According to r2SCAN, LaMoN3 in Pna21 has a net spin moment of 0.00 μB per atom. At the r2SCAN+U level, Cu2CdO4 in Fd-3m, no. 227 shows a net spin moment of 0.57 μB per atom. According to r2SCAN, Pa2GeS in R-3m, no. 166 has a net spin moment of 0.00 μB per atom. At the r2SCAN+rVV10 level, AuInMoS4 in P-3 shows a net spin moment of 0.00 μB per atom. According to r2SCAN+rVV10, CoFeC2N6H12S4 in P1, no. 1 (remark: the magnetic order is undecided) has a net spin moment of 0.04 μB per atom. According to r2SCAN, TiNbSn2 in P6/mmm, no. 191 (remark: the magnetic order is undecided) has a net spin moment of 0.23 μB per atom. According to PBEsol, MgV2S3 in R-3c has a net spin moment of 0.00 μB per atom. At the r2SCAN+U level, Cu8Cr4Ge7O24 in P2/m, no. 10 shows a net spin moment of 0.00 μB per atom. At the r2SCAN+U level, MgCrF7 in Imma, no. 74 (remark: the magnetic order is undecided) shows a net spin moment of 0.11 μB per atom. According to r2SCAN, LaFeSi in P-6m2, no. 187 has a net spin moment of 0.00 μB per atom. At the r2SCAN level, Zr9C in Cmcm, no. 63 shows a net spin moment of 0.00 μB per atom. According to HSE06, Al2Mo4O9 in P-3c1, no. 165 has a net spin moment of 0.00 μB per atom.